{"formula": "CdZnO2", "sg": "R3m", "xc": "PBE+D3(BJ)", "remark": "doubtful: so small a gap may close between the k-points", "theoretical band gap [eV]": 0.1}
{"formula": "(1 1 0)-oriented HfTiN₂ surface", "sg": "P4/mmm", "case": "t_film = 8.8 Å", "xc": "DFT-PBEsol", "mean distance to the nearest neighbour [Å]": 2.101, "distance between the film's outermost nuclei [Å]": 6.686, "shortest distance between two atoms [Å]": 2.002}